{"compound": "Ge3Si5Ti7W", "space_group": "Pm", "system": "neutral vacancy on the Si sublattice (site 2 of 5), 32-site supercell", "method": "OFR2", "density of states within about 0.4 eV of the Fermi energy [states/eV per atom]": 0.667}